Simulation summary

According to DFT-r2SCAN, the (100) facet of B2 Cu1 O16 S4 [P-1] (top layer O, then O) has a specific surface energy of 0.10 J/m². At the r²SCAN+rVV10 level, the (001) facet of Ba1 Cu1 S3 [P2_1] (top layer S, then S and Ba) shows a specific surface energy of 0.43 J/m². At the DFT-r2SCAN level, the (001) surface of Ba7In2Se6F8 [C2/m] (ending in half a plane of BaF2 over Ba) shows a specific surface energy of 0.45 J/m². At the DFT-r2SCAN level, the (010) facet of Ba8 N7 Ni6 [C2/c] (top layer 2 Ba, then 2 N) shows a specific surface energy of 0.74 J/m².